Simulation summary

crystal; space group; method; result
NaKHgTe; F-43m; DFT-r2SCAN; directional harmonic mean hole mass ⟨1/m_h*⟩⁻¹ 0.470 m_0
LiTaSe2; P-6m2; DFT-HSE06; calculated VBM–CBM gap 0.95 eV
Pd6AgAu3In2; Cm; HISS; density of electronic states g(E) within roughly 0.4 eV on either side of the Fermi level 0.193 states/eV per atom
Li2MgPbSe3S; P1; DFT-r2SCAN; formation enthalpy -1.02 eV/atom